Calculated properties

Formula	Space group	Functional	Crystallographic density Dx [g cm⁻³]	Energy relative to competing phases [meV/atom]	Cohesive energy [eV per atom]
LaGdO3	Pnma	r²SCAN	7.24	36	6.96